{"compound": "Al6Au3Ag5", "space_group": "Amm2", "method": "SevenNet-0 (machine-learned potential)", "remark": "doubtful: the cell and its end members may not have kept one structure", "energy of mixing ΔE_mix (reference states: Au4Al3 and Ag4Al3, both in space group I4/mmm) [meV/atom]": -14.68}